Simulation summary

At the AM05+U level, LaBiFe2O6 (R32, No. 155) (remark: doubtful: the cell and its end members may not have kept one structure) shows an energy of mixing from LaFeO3 and BiFeO3 in the R-3c structure of -1.541 meV/atom.